First-principles data

a-SiO$_{2}$ slab with 4.1 surface OH per nm², reaction [C4H12NSi]* + Ru(PhEt)(Et-chd) → [C4H12NSi]Ru(PhEt)* + Et-chd (Ru(PhEt)(Et-chd) = (1-ethyl-1,4-cyclohexadiene)(ethylbenzene)ruthenium) at a full inhibitor layer of bis(dimethylamino)dimethylsilane (bound by SiMe2(NMe2)2 + H* → SiC4H12N* + C2H7N; 2.1 per nm²), less one molecule per cell,, cell footprint 1.45 nm², gas pressure set to 10 Pa by transition-state theory on r2SCAN+rVV10 (remark: not checked against measurements; a spectator ligand has slipped on or left its metal; from a constrained structure, not a true saddle; one patch of a glass that a learned potential made; the reference layer relaxed to a lower form; the slab has a lower form; the true top may be higher; with estimated vibrations) -> log10(ν / s⁻¹) of the reaction out of the adsorbed state at 250 °C 13.0, log10 k$_{fwd}$ (k$_{fwd}$ in s⁻¹, adsorbed reactant) at 250 °C -22.4
bare TiN(100) slab, reaction [C6H6N]* + MoCp2H2 → H* + [C6H6N]MoH(C5H5)2 (MoCp2H2 = bis(cyclopentadienyl)dihydridomolybdenum) at a full inhibitor layer of aniline (bound by aniline → C6H6N* + ½ H2; 4.5 per nm²), cell footprint 1.78 nm², gas pressure set to 10 Pa by transition-state theory on r2SCAN+rVV10 (remark: not checked against measurements; from a constrained structure, not a true saddle; its electronic state is in doubt; with estimated vibrations) -> log10(ν / s⁻¹) of the reaction out of the adsorbed state at 250 °C 12.3, log10 k$_{fwd}$ (k$_{fwd}$ in s⁻¹, adsorbed reactant) at 250 °C -35.4